{"compound": "hexagonal HfZr5C6", "space_group": "P6/mmm, no. 191", "method": "r²SCAN", "near-Fermi-level density of states (DOS, window half-width ≈ 0.4 eV) [states/eV per atom]": 0.410}
{"compound": "tetragonal Ba3V2O7", "space_group": "I4/mmm, no. 139", "system": "(100)-layered antiferromagnetic order", "method": "GGA-PBEsol", "near-Fermi-level density of states (DOS, window half-width ≈ 0.4 eV) [states/eV per atom]": 0.342, "highest spin moment of any atom [μB]": 0.214}
{"compound": "cubic MnPt15", "space_group": "Pm-3m, no. 221", "method": "GGA-PBEsol", "near-Fermi-level density of states (DOS, window half-width ≈ 0.4 eV) [states/eV per atom]": 1.020, "spin polarisation of the electronic states near the Fermi level [%]": 3.23, "highest spin moment of any atom [μB]": 3.596}
{"compound": "hexagonal Zr2FeSi3", "space_group": "P6_3/mmc, no. 194", "method": "LDA", "near-Fermi-level density of states (DOS, window half-width ≈ 0.4 eV) [states/eV per atom]": 0.677}
{"compound": "tetragonal Ta2TiNb12", "space_group": "I4/m, no. 87", "system": "-2.25% [001] uniaxial strain, lateral dimensions fixed", "method": "r²SCAN", "near-Fermi-level density of states (DOS, window half-width ≈ 0.4 eV) [states/eV per atom]": 1.351, "energy difference ΔE with respect to the unstrained lattice [meV per atom]": 7.249, "uniaxial stress (tension positive) [GPa]": -5.979}
{"compound": "hexagonal chromium titanium aluminum carbide (TiCr2AlC2)", "space_group": "P6_3/mmc, no. 194", "method": "HSEsol", "near-Fermi-level density of states (DOS, window half-width ≈ 0.4 eV) [states/eV per atom]": 0.238, "spin polarisation of the electronic states near the Fermi level [%]": 3.40, "highest spin moment of any atom [μB]": 2.244}
{"compound": "NbVPt14", "space_group": "P-1", "method": "HSE06", "near-Fermi-level density of states (DOS, window half-width ≈ 0.4 eV) [states/eV per atom]": 0.590}
{"compound": "rhombohedral Ag4Sn3Se8", "space_group": "R-3m, no. 166", "method": "GGA-PBEsol", "near-Fermi-level density of states (DOS, window half-width ≈ 0.4 eV) [states/eV per atom]": 0.305}